Computed values

hydroxylated α-cristobalite SiO2(101) (single silanols, 4.9 OH/nm²), band of the bend of OH bonded to Si (the lower in wavenumber of 2 such; one mode per cell) at the reacting site before the step O-Ru(C5H5)* + H2O + H2O → O-Ru(OH)* + CpH + H2O (earlier: RuCp2 binds at O-H and loses Cp as CpH), cell covering 1.6 square nanometres by r2SCAN+rVV10 (remark: such values missed their lab check in r2SCAN+rVV10) -> harmonic vibrational frequency 989 1/cm
pristine Ir(111) slab, band of the umbrella of CH3 bonded to C (one mode per cell) at the reacting site before the step Et* + H* → C2H6 (earlier: C2H6 dissociates at a bond to H), cell covering 1.0 square nanometres by rev-vdW-DF2 (remark: such values missed their lab check in r2SCAN+rVV10) -> harmonic vibrational frequency 1335 1/cm
H-passivated Si(100)-2×1 surface made up of H–Si–Si–H dimers, band of the antisymmetric N-C stretch of CH3 bonded to N (mixed with the rock of CH3 bonded to N; one mode per cell) at the reacting site after the step Si-H* + Mo(NtBu)2(NMe2)2 → Si-Mo(NtBu)2(NMe2)* + HNMe2, cell covering 1.2 square nanometres by DFT-PBEsol (remark: the product may have lower forms) -> harmonic vibrational frequency 1167 1/cm
gallium nitride, P–P complex (P_N–P_N), charge 0, Cs symmetry, local vibrational mode: the 3rd highest of 4, in a phonon gap by RPBE at r2SCAN's lattice (remark: its lab check passed, but had no case like this) -> harmonic frequency 474 1/cm
Si0.5Ge0.5(100), with OH on each dimer's Si and H on its Ge, on alternate sides of the row, loss peak (mostly the Ge-H stretch of GeH bonded to three Si) in the infrared difference spectrum (after less before, reacting groups only, field normal to the surface, 20 cm-1 line width) of the step O-H* + SiMe3(NMe2) → O-SiMe3* + HNMe2, 1.2 nm² cell by r2SCAN+rVV10 (remark: one random arrangement of the alloy; the product may have lower forms) -> harmonic vibrational frequency 2039 1/cm
hydroxylated (001) surface of monoclinic HfO2 with 7.6 bridging OH groups per nm², band of the bend of OH bonded to two Hf (the 2nd highest in wavenumber of 4 such; one mode per cell) at the reacting site after the step O-H* + MoO2Cl2 → O-MoO2Cl* + HCl, cell covering 1.1 square nanometres by DFT-PBEsol (remark: such values missed their lab check in r2SCAN+rVV10; the product may have lower forms) -> harmonic vibrational frequency 1166 1/cm
Ru(0001), with a quarter layer of O in hcp hollows (2×2), band of the antisymmetric Ru-O stretch of O bonded to three Ru and Si (one mode per cell) at the reacting site after the step SiMe3(NMe2) → SiMe3* + NMe2*, 1.0 nm² cell by r2SCAN+rVV10 (remark: such values missed their lab check in r2SCAN+rVV10; the product may have lower forms) -> harmonic vibrational frequency 330 1/cm, harmonic wavenumber after deuteration (H → D) 313 1/cm
pristine Mo(110) slab, band of the C-C stretch of CH2 bonded to C and two Mo (mixed with the wag of CH2 bonded to C and two Mo; one mode per cell) at the reacting site after the step Et* → CH2=CH2* + H* (earlier: Et is adsorbed alone), cell covering 1.1 square nanometres by rev-vdW-DF2 (remark: such values missed their lab check in r2SCAN+rVV10; the product may have lower forms) -> harmonic vibrational frequency 940 1/cm